DFT results

At the PBEsol+D3 level, Cl3F (space group Cmc21) (at 4 GPa) shows a lowest optical phonon at the zone centre (negative if imaginary) of -42.14 cm⁻¹.

According to SevenNet-0 (machine-learned potential), CoCuIn3 (space group P3m1) has a formation energy of 0.0 eV per atom.

At the HSE level, CaCu2Ga2Sc (space group P-3m1) shows a formation energy of -0.5 eV per atom.

According to r²SCAN, CsMgN3O6 (space group R3) has a formation energy of -0.9 eV per atom.

At the HSE level, AlCdPt2 (space group P4/mmm) (on the lattice of Pt2CdZn) shows a density of states within about 0.2 eV of the Fermi level of 0.242 states/eV per atom and a mean Fermi velocity of 9.099 10⁵ m/s.

According to mBEEF, Ag4CaSr5Zn2 (space group C2/m) has a theoretical band gap of 0.0 eV.

At the HSE level, CuNb2OS5 (space group P1) (+3% uniaxial strain along [010]) shows a volume of 22 Å³ per atom.

At the GGA-PBEsol level, Ti4WCo3 (space group P4/mmm) shows a bulk modulus of 195 GPa.

According to MS0, MgSTe3Zn3 (space group Pmm2) has a formation energy of -0.7 eV per atom.

At the r2SCAN+D3(BJ) level, S8TaV2W (space group Pmm2) (remark: without LO-TO splitting) shows a highest zone-center phonon of 424 cm⁻¹.

According to SG4, CdLaY4 (space group P4/mmm) has a volume of 30 Å³ per atom.

At the GGA-PBEsol level, CoFeSi2 (space group P4/mmm) shows a density of states within about 0.2 eV of the Fermi level of 0.549 states/eV per atom, a mean Fermi velocity of 2.724 10⁵ m/s, a spin polarisation near the Fermi level of 53.56 %, a shear modulus (Hill average) of 69.65 GPa, a Young's modulus (Hill average) of 190.7 GPa and an elastic constant C11 of 329.6 GPa.

At the GGA-PBEsol level, SrCuO2 (space group Cmcm) (+3.6% shear strain between [010] and [001]) shows a lowest optical phonon at the zone centre (negative if imaginary) of 83.12 cm⁻¹.

According to SevenNet-l3i5 (machine-learned potential), Al2OY6 (space group Fm-3m) (remark: without LO-TO splitting) has a highest zone-center phonon of 303 cm⁻¹.

At the HISS level, LiPd2Si (space group Fm-3m) shows a lowest optical phonon at the zone centre (negative if imaginary) of 141.2 cm⁻¹.

According to LDA, AlB3P2Sb2 (space group Cmm2) (at 12 GPa) has a density of states within about 0.2 eV of the Fermi level of 0.056 states/eV per atom.

At the rVV10 level, In2Te5 (space group C2/m) (remark: doubtful) shows a hole mass (harmonic mean over directions) of 0.512 m_e.

At the r2SCAN+SOC level, Co3Zn (space group P4/mmm) shows a magnetic moment of 1.3 μB per atom.

At the r²SCAN level, CaTlSeI (space group R3m) shows a hole mass (harmonic mean over directions) of 0.470 m_e.

At the LDA level, BV2 (space group I4/mcm) shows a volume of 10 Å³ per atom.

At the vdW-DF-cx level, K2LiSb (space group F-43m) shows a hole mass (harmonic mean over directions) of 0.386 m_e.

According to HSE, BeTe (space group P42/mnm) has a theoretical smallest direct gap of 2.948 eV. Experimentally, BeTe (F-43m) has a smallest direct gap of 4.1 eV (298 K).

According to r²SCAN, Pt2Au (space group Immm) has a phonon-limited resistivity at 300 K of 11 μΩ cm.

At the MACE-MPA-0 (machine-learned potential) level, CoHfRuSc (space group F-43m) (remark: without LO-TO splitting) shows a highest zone-center phonon of 231 cm⁻¹.